Q: What does vdW-DF-cx give for TiVRuSn(110) surface in F-43m (6.7 Å film) (remark: doubtful: it includes the strain energy of another functional's geometry)?
A: The surface energy γ is 2.20 J m-2.

Task: estimate the MACE-MPA-0 (machine-learned potential) result for the (100) surface of V7Si in I4/mmm (10.5 Å film).
Answer: surface energy γ 2.37 J m-2

Q: What does HSE06 give for the (100) surface of RhPd2Cu5 in I4/mmm (9.5 Å film) (remark: doubtful: it includes the strain energy of another functional's geometry)?
A: The surface energy γ is 1.53 J m-2.

Task: estimate the LDA result for Mg₄YAg(001) surface in Pmma (7.6 Å film) (remark: doubtful: it includes the strain energy of another functional's geometry).
Answer: surface energy γ 1.20 J m-2